- LaAu₂ [No. 191]: DFT (r2SCAN) C11 141 GPa, C12 125 GPa, C13 54.1 GPa, C33 82.2 GPa, C44 18.3 GPa
- Ca₂MgZnBi₄ [No. 119]: r²SCAN+rVV10 C11 93.5 GPa, C12 34.5 GPa, C13 17.7 GPa, C33 53.3 GPa, C44 20.8 GPa, C66 34.0 GPa
- MgNiP₂O₇ [No. 2]: r²SCAN+U C11 156 GPa, C12 88.5 GPa, C13 85.3 GPa, C22 279 GPa, C23 72.0 GPa, C33 205 GPa
- Sc₄AsPTe₂ [No. 10]: DFT (r2SCAN) C46 16.1 GPa
- C₄H₉B₅La₂O₁₅ [No. 9]: r²SCAN+rVV10 C46 4.2 GPa
- ScPt5Sb [P4/mmm]: DFT (r2SCAN) C11 270 GPa, C12 148 GPa, C13 159 GPa, C33 265 GPa, C44 85.3 GPa, C66 99.4 GPa
- SrNi₂S₄ [No. 11]: DFT (r2SCAN) C11 103 GPa, C12 44.7 GPa, C13 47.7 GPa, C22 129 GPa, C23 33.8 GPa, C33 73.3 GPa
- ZrPtAl [No. 190]: DFT (r2SCAN) C11 249 GPa, C12 95.8 GPa, C13 157 GPa, C33 178 GPa, C44 94.3 GPa
- CuMg₂IrO₆ [No. 1]: DFT (r2SCAN) C24 37.1 GPa, C25 -9.5 GPa, C26 0.2 GPa, C34 24.1 GPa, C35 -7.5 GPa, C36 -0.6 GPa
- Ca₂AgSi₃ [No. 70]: DFT (r2SCAN) C44 33.1 GPa, C55 33.9 GPa, C66 69.1 GPa
- CoNi [C2]: DFT (r2SCAN) C44 79.1 GPa, C55 76.2 GPa, C66 79.5 GPa, C15 4.1 GPa, C25 0.5 GPa, C35 3.1 GPa
- C₁₀H₂₀N₄O₄S [No. 2]: r²SCAN+rVV10 C11 20.4 GPa, C12 15.2 GPa, C13 16.5 GPa, C22 43.7 GPa, C23 40.2 GPa, C33 65.5 GPa
- Ca2SnGeN4 [Pmn21]: DFT (r2SCAN) (remark: elastically unstable) C44 71.7 GPa, C55 36.2 GPa, C66 -22.2 GPa
- WMn2B [Cmcm]: DFT (r2SCAN) C11 363 GPa, C12 189 GPa, C13 176 GPa, C22 461 GPa, C23 136 GPa, C33 453 GPa
- BaTi₂P₂O [No. 123]: DFT (r2SCAN) C11 177 GPa, C12 109 GPa, C13 39.5 GPa, C33 96.4 GPa, C44 30.4 GPa, C66 83.1 GPa
- K₃AsS₄ [No. 62]: r²SCAN+rVV10 C44 11.1 GPa, C55 9.8 GPa, C66 16.2 GPa
- Sc2Al [P63/mmc]: DFT (r2SCAN) C11 146 GPa, C12 60.5 GPa, C13 25.3 GPa, C33 150 GPa, C44 52.3 GPa
- InNbO₃ [No. 148]: DFT (r2SCAN) C11 128 GPa, C12 57.6 GPa, C13 4.9 GPa, C33 13.6 GPa, C44 8.1 GPa, C14 2.6 GPa
- Y₂CuGa₃ [No. 156]: DFT (r2SCAN) C11 169 GPa, C12 53.1 GPa, C13 53.1 GPa, C33 108 GPa, C44 74.4 GPa, C14 2.5 GPa
- Zr₃Zn₃C [No. 227]: DFT (r2SCAN) C11 241 GPa, C12 80.2 GPa, C44 85.7 GPa
- AgZnIn₂ [No. 38]: DFT (r2SCAN) C44 17.0 GPa, C55 30.4 GPa, C66 26.0 GPa
- Ru₃Be₁₇ [No. 204]: DFT (r2SCAN) C11 326 GPa, C12 74.5 GPa, C44 126 GPa
- ScRhSn₂ [No. 63]: DFT (r2SCAN) C44 21.7 GPa, C55 69.0 GPa, C66 29.9 GPa
- C₆H₁₆Cl₄N₂Pb [No. 14]: r²SCAN+rVV10 C44 6.7 GPa, C55 6.7 GPa, C66 4.0 GPa, C15 1.8 GPa, C25 -1.7 GPa, C35 -3.8 GPa
- AlTaO4 [I41md]: DFT (r2SCAN) C11 469 GPa, C12 52.0 GPa, C13 155 GPa, C33 502 GPa, C44 136 GPa, C66 64.1 GPa
- GeSi₂Se₆ [No. 15]: r²SCAN+rVV10 C46 5.2 GPa
- BiCo₂O₆ [No. 162]: r²SCAN+U C11 333 GPa, C12 149 GPa, C13 135 GPa, C33 247 GPa, C44 89.2 GPa, C15 7.7 GPa
- Sr₂BiInSe₅ [No. 36]: r²SCAN+rVV10 C11 89.7 GPa, C12 24.1 GPa, C13 35.4 GPa, C22 64.4 GPa, C23 32.4 GPa, C33 62.3 GPa
- Si [No. 206]: DFT (r2SCAN) C11 192 GPa, C12 41.9 GPa, C44 73.5 GPa
- Ca4Ni2RuC5 [C2/m]: DFT (r2SCAN) C11 133 GPa, C12 41.8 GPa, C13 91.1 GPa, C22 209 GPa, C23 47.0 GPa, C33 109 GPa
- Ba₃Ge₂N₂ [No. 11]: r²SCAN+rVV10 C11 85.4 GPa, C12 27.0 GPa, C13 30.2 GPa, C22 76.1 GPa, C23 24.1 GPa, C33 101 GPa
- Ag₂MgF₄ [No. 65]: DFT (r2SCAN) (remark: elastically unstable) C44 10.0 GPa, C55 -4.3 GPa, C66 11.8 GPa